Relaxed structures from a DFT study of amorphous W48B12N40; melt-quenched

They can include metastable forms, forms that only their symmetry keeps from distorting, and reference structures, such as a clean host or a free molecule. Many lattices were held, and may come from another functional. Learned potentials proposed many of the starting structures, and made any amorphous part.

A cell of the glass (17 B, 56 N and 67 W atoms), relaxed in PBEsol with its volume free:
140
Lattice="11.7485 0 0 0 11.7485 0 0 0 11.7485" pbc="T T T"
W 9.422 4.911 0.047
W 1.508 0.03 0.103
N 7.138 4.797 0.069
B 10.262 8.972 0.128
N 3.303 11.296 0.056
W 2.208 4.136 0.346
N 7.963 0.989 0.391
N 4.808 9.384 0.436
N 11.39 1.413 0.577
N 4.843 6.627 0.598
N 1.241 8.191 0.63
W 4.101 2.224 0.727
B 11.69 4.539 0.721
W 11.4 6.847 0.843
N 10.552 10.186 0.788
W 9.544 2.179 0.998
W 8.575 10.843 1.006
W 5.08 4.592 1.094
N 2.259 2.177 1.153
W 8.287 7.814 1.252
W 2.831 7.126 1.501
N 6.614 10.892 1.739
B 5.568 9.741 1.779
N 6.373 3.198 1.913
N 3.2 5.136 1.934
N 6.419 8.474 1.906
W 7.809 4.587 2.046
N 1.228 11.06 1.997
W 10.949 11.709 1.985
W 6.9 1.135 2.132
W 0.533 2.574 2.074
B 9.603 6.444 2.236
N 4.851 1.279 2.372
W 0.665 9.038 2.429
W 5.992 6.773 2.519
N 8.649 9.368 2.485
W 1.22 5.297 2.607
W 10.44 4.499 2.692
N 4.555 10.153 2.823
B 9.127 0.865 2.962
B 8.876 2.71 3.002
N 4.156 7.474 2.971
B 11.408 6.725 3.06
W 10.05 8.391 3.531
N 11.041 10.251 3.472
W 5.226 3.037 3.576
W 7.609 10.651 3.717
W 4.422 0.063 3.919
W 3.48 5.701 3.974
W 0.902 11.538 4.002
N 0.834 1.927 4.052
N 3.43 3.582 4.139
W 8.291 6.113 4.133
N 1.72 9.536 4.083
B 8.749 3.919 4.244
W 3.592 9.108 4.161
N 6.433 6.892 4.446
W 10.687 2.548 4.514
N 2.755 0.533 4.585
W 1.492 3.725 4.613
W 1.325 7.434 4.578
W 7.817 1.608 4.653
W 9.967 11.491 4.78
N 5.757 1.44 4.865
N 6.573 9.444 4.944
N 9.166 9.662 4.917
W 11.097 5.622 5.074
N 9.73 7.167 5.124
N 5.79 4.031 5.227
N 3.303 7.418 5.222
B 6.205 8.088 5.28
N 4.25 10.274 5.472
N 9.568 1.49 5.84
N 0.529 11.213 5.999
W 5.892 11.314 5.964
W 1.634 1.41 6.063
W 3.833 3.832 6.154
B 1.756 5.314 6.243
W 6.417 5.608 6.219
N 0.761 8.285 6.342
W 8.984 3.425 6.549
W 8.046 9.865 6.45
W 6.283 2.605 6.613
N 5.646 7.621 6.561
W 3.838 6.389 6.814
W 8.918 6.617 6.923
W 0.073 3.938 7.035
N 10.185 5.089 6.968
W 8.546 0.491 7.264
B 3.716 1.624 7.319
W 1.055 9.884 7.28
N 5.125 1.101 7.388
N 0.173 1.838 7.392
N 9.038 8.537 7.494
N 6.146 9.917 7.483
B 5.673 8.594 7.637
N 2.643 0.685 7.777
B 7.316 4.417 7.796
W 1.042 6.921 7.799
N 3.566 3.005 8.17
N 2.773 9.947 8.224
W 2.35 4.716 8.447
W 5.168 4.446 8.547
B 3.232 11.277 8.484
W 10.394 2.073 8.628
N 9.973 0.153 8.729
N 11.592 9.714 8.702
W 9.689 9.951 8.721
W 1.573 2.226 8.763
W 6.42 11.473 8.803
N 8.484 6.465 8.888
N 5.176 8.041 8.877
W 7.544 2.6 9.002
W 9.545 4.632 9.03
B 4.976 6.597 9.012
N 11.239 7.094 9.101
W 3.069 8.123 9.138
N 4.325 11.629 9.383
W 4.989 1.9 9.549
N 2.029 6.362 9.638
W 7.089 5.511 9.978
N 6.239 9.873 10.088
W 8.617 0.53 10.219
N 1.476 3.842 10.202
W 0.21 5.512 10.281
N 1.233 1.284 10.402
W 9.585 7.289 10.367
W 0.304 8.51 10.37
B 9.258 2.95 10.535
W 8.066 9.549 10.623
W 11.577 2.791 10.838
B 4.396 3.855 10.781
W 3.772 6.047 10.763
W 5.613 8.08 10.872
N 1.068 10.26 10.937
N 7.535 7.48 11.041
W 5.135 11.146 11.139
N 5.524 1.299 11.439
W 7.024 2.74 11.514
W 2.834 9.213 11.496

A cell of the glass (17 B, 56 N and 67 W atoms), relaxed in PBEsol with its volume free:
140
Lattice="11.7405 0 0 0 11.7405 0 0 0 11.7405" pbc="T T T"
N 1.103 11.458 0.013
W 4.123 7.602 0.117
B 10.17 7.601 0.064
W 7.08 11.535 0.236
W 9.173 1.641 0.293
N 2.375 8.889 0.632
N 11.003 4.457 0.7
W 6.43 6.271 0.706
B 7.135 2.465 0.93
W 8.999 4.869 0.893
N 10.939 1.171 1.207
W 3.441 4.996 1.194
N 9.86 6.772 1.207
W 2.458 2.466 1.322
N 8.738 11.688 1.321
B 6.779 4.155 1.403
W 1.536 7.162 1.395
W 6.561 9.008 1.5
N 11.179 10.146 1.475
N 4.727 6.5 1.747
N 2.754 0.52 1.819
W 4.894 11.518 1.799
W 0.688 0.022 2.047
W 11.459 2.948 1.972
W 5.26 2.644 2.236
W 3.426 9.148 2.245
B 1.593 4.743 2.297
W 11.157 5.662 2.415
B 7.46 5.303 2.558
W 7.444 0.838 2.702
W 8.568 7.078 2.736
N 8.046 9.068 2.707
N 5.263 9.627 2.822
W 9.734 10.881 2.85
N 1.715 10.081 2.907
W 8.198 3.234 3.02
N 0.146 7.381 3.131
N 2.751 7.626 3.084
W 5.336 5.235 3.173
N 10.067 2.496 3.324
W 11.659 9.33 3.371
B 1.362 2.504 3.487
B 5.474 0.835 3.69
W 3.236 1.166 3.687
B 0.733 4.141 3.719
W 3.161 3.843 3.934
B 0.939 1.027 4.133
W 1.797 6.319 4.078
N 8.206 11.261 4.1
B 11.391 11.654 4.151
W 10.255 4.225 4.476
W 4.583 10.61 4.516
W 9.538 1.138 4.677
N 8.18 7.245 4.73
W 5.913 2.789 4.821
N 5.627 6.341 4.846
W 10.417 7.253 4.81
W 8.444 9.267 4.757
W 1.697 10.845 4.802
W 7.48 5.24 4.908
N 3.238 9.35 5.303
N 6.35 9.579 5.254
W 6.79 0.031 5.381
N 3.237 6.669 5.527
N 3.35 0.274 5.575
N 0.644 6.819 5.634
W 4.8 8.041 5.71
N 10.705 2.654 5.758
W 0.901 3.416 5.875
W 10.762 10.369 5.939
N 2.821 4.157 6.023
N 8.045 1.413 6.1
W 4.57 5.087 6.105
B 9.385 5.41 6.178
N 5.453 1.484 6.336
W 2.084 8.145 6.306
W 3.5 2.264 6.351
W 8.855 3.151 6.58
N 0.996 10.129 6.645
N 1.535 1.777 6.683
B 6.622 4.166 6.66
W 8.196 7.223 6.813
B 10.213 8.437 6.78
W 11.177 6.287 7.178
N 6.141 7.7 7.239
W 4.592 11.619 7.236
B 8.888 9.478 7.319
W 6.629 9.794 7.328
N 0.422 4.553 7.368
W 8.726 11.719 7.408
N 10.701 0.15 7.584
W 0.875 0.28 7.711
W 5.637 2.613 7.965
N 4.273 5.752 8.029
N 2.872 11.454 8.118
N 10.014 3.246 8.22
B 7.407 3.892 8.201
W 4.148 7.603 8.203
W 0.318 9.023 8.273
W 6.325 5.746 8.379
N 2.216 8.053 8.406
N 3.749 2.661 8.501
N 5.326 10.481 8.74
W 9.082 5.036 8.77
N 7.919 6.827 8.901
W 9.608 7.885 8.901
N 11.49 7.185 8.976
W 0.074 3.562 9.053
W 6.58 0.27 9.275
N 1.009 1.734 9.264
W 8.607 2.218 9.292
N 0.982 10.642 9.333
B 2.431 10.791 9.277
N 10.565 9.725 9.537
W 10.315 0.091 9.673
N 6.374 2.224 9.849
N 0.947 5.152 9.777
W 8.576 10.024 9.932
N 4.918 8.182 10.013
W 2.748 2.403 10.115
W 1.236 7.176 10.268
N 8.401 0.498 10.425
N 10.384 2.097 10.394
N 3.118 10.192 10.381
N 6.276 5.718 10.479
W 6.902 7.796 10.485
W 7.12 3.952 10.733
N 8.964 4.86 10.681
W 5.124 10.161 10.721
N 9.112 8.062 10.918
B 2.263 9.146 10.975
W 0.088 9.847 11.133
W 0.436 1.528 11.324
N 7.103 9.6 11.382
W 5.206 1.62 11.467
N 3.028 3.711 11.498
N 2.554 6.25 11.532
W 3.123 0.118 11.628
W 1.059 4.587 11.603
N 11.659 7.828 11.658
